{"compound": "RhVGe", "space_group": "F-43m, cubic", "method": "HSE06", "lowest optical phonon at the zone centre (negative if imaginary) [cm⁻¹]": 228.6}
{"compound": "AlCoSi", "space_group": "P2₁/m, monoclinic", "system": "P = 3 GPa", "method": "r2SCAN", "lowest optical phonon at the zone centre (negative if imaginary) [cm⁻¹]": 195.1}
{"compound": "ordered Cd₀.₇₅Zn₀.₂₅O", "space_group": "P-43m, cubic", "method": "WC", "lowest optical phonon at the zone centre (negative if imaginary) [cm⁻¹]": 72.60}
{"compound": "Ir₇NiTa₄", "space_group": "C2/m, monoclinic", "system": "biaxially strained by +2% in the (001) plane, cell otherwise fixed", "method": "PBEsol", "lowest optical phonon at the zone centre (negative if imaginary) [cm⁻¹]": 53.35}
{"compound": "Ni6Te3Se", "space_group": "R3", "system": "on the lattice of Pd6Te3Se", "method": "PBEsol", "lowest optical phonon at the zone centre (negative if imaginary) [cm⁻¹]": 73.83}
{"compound": "SrMgCuZn", "space_group": "R3m", "method": "MACE-MPA-0 (machine-learned potential)", "lowest optical phonon at the zone centre (negative if imaginary) [cm⁻¹]": 77.60}
{"compound": "Mo₈W", "space_group": "I4/mmm, tetragonal", "system": "(100) in-plane biaxial strain of +2.4%", "method": "r2SCAN", "lowest optical phonon at the zone centre (negative if imaginary) [cm⁻¹]": 115.5}
{"compound": "AgRbSb₂S₄", "space_group": "C2, monoclinic", "method": "MACE-MPA-0 (machine-learned potential)", "lowest optical phonon at the zone centre (negative if imaginary) [cm⁻¹]": -44.10}
{"compound": "YMg₂SbO₆", "space_group": "R-3, rhombohedral", "method": "SevenNet-l3i5 (machine-learned potential)", "lowest optical phonon at the zone centre (negative if imaginary) [cm⁻¹]": 151.5}
{"compound": "ordered ScTe₀.₅Se₀.₅", "space_group": "R3m, rhombohedral", "method": "PET-OMat-S (machine-learned potential)", "lowest optical phonon at the zone centre (negative if imaginary) [cm⁻¹]": 116.6}
{"compound": "Ga4PAsSb2", "space_group": "Pmm2", "method": "r2SCAN", "lowest optical phonon at the zone centre (negative if imaginary) [cm⁻¹]": 58.78}
{"compound": "Mn2CoB2", "space_group": "Cmmm", "method": "PET-OMat-S (machine-learned potential)", "lowest optical phonon at the zone centre (negative if imaginary) [cm⁻¹]": 202.0}
{"compound": "Cu₃SbS₄", "space_group": "P-43m, cubic", "system": "+2.4% strain along [111], no Poisson relaxation", "method": "PET-OMat-S (machine-learned potential)", "lowest optical phonon at the zone centre (negative if imaginary) [cm⁻¹]": 70.73}
{"compound": "pyrite-type TiO2", "space_group": "Pa-3", "method": "HSE06", "lowest optical phonon at the zone centre (negative if imaginary) [cm⁻¹]": -228.0}
{"compound": "HgRb₂SiSe₄", "space_group": "I-42m, tetragonal", "system": "fixed K₂HgSiSe₄ cell", "method": "PBEsol", "lowest optical phonon at the zone centre (negative if imaginary) [cm⁻¹]": 36.75}
{"compound": "SnPb2O4", "space_group": "P1", "system": "+4.5% biaxial strain in the (001) plane, other dimensions held", "method": "rVV10", "lowest optical phonon at the zone centre (negative if imaginary) [cm⁻¹]": 45.12}